Computed values

1. trigonal WMoAl10 [P312, trigonal], neutral vacant Al site (VAl) (site 2 of 5), 36-atom supercell, elemental reference states: LDA ΔE_f 2.00 eV
2. orthorhombic MgHgF4 [Cmmm, orthorhombic], neutral interstitial Li (Li_{i}), biaxial ε_∥ = -0.8% on (100) ≡ {110}_tet, 24 atoms/cell, μ_i from the pure elements: AM05 (remark: doubtful: it includes the strain energy of another functional's geometry) ΔE_f -2.75 eV